Computed values

Ru(cymene)(tmm) adsorbed on Ru(0001) precovered with 7.5 NH per nm², 1.59 nm² cell, cymene: p-cymene, tmm: trimethylenemethane
functional: rev-vdW-DF2
remark: this method missed its lab check on clean surfaces; the layer has a lower arrangement that the search missed; it binds differently on the clean surface
change in E_ads with respect to the pristine surface (positive = less strongly bound): 0.83 eV